CoIr3 (I4/mmm), (112) surface plane | r²SCAN | adsorption energy of H by r2SCAN -0.548 eV
YPtZn (Pnma) | r²SCAN | density 9.98 g/cm³ | energy above competing phases -68 meV/atom | cohesive energy 4.79 eV/atom | states at Fermi level 0.48 per eV per atom
MgSb2O4 (P4_2/mbc) | derived from HSE06, and from the study of self-trapping (r²SCAN, with the carrier's self-interaction removed), with any spin-orbit correction | calculated band gap, with any spin-orbit shift, less the depth of the self-trapped hole's level 2.47 eV
Cu2HgGeTe2S2 (C2) | the study of doping limits (r²SCAN, against HSE06's band edges) | n-type doping limit below the conduction-band bottom 0.263 eV | p-type doping limit above the valence-band top -0.09 eV
LiBeP (P4/nmm) | r²SCAN | shear modulus 46 GPa | Young's modulus 112 GPa
LuZnFeO4 (P2/m) | HSE06 | volume 12.2 Å³ per atom
Cu16Cd7SnSi8Se24S8 (Cm) | r²SCANh | volume 21.6 Å³ per atom
BaHgO2 (R-3m) | r²SCAN (remark: without LO-TO splitting) | top optical phonon 643 cm⁻¹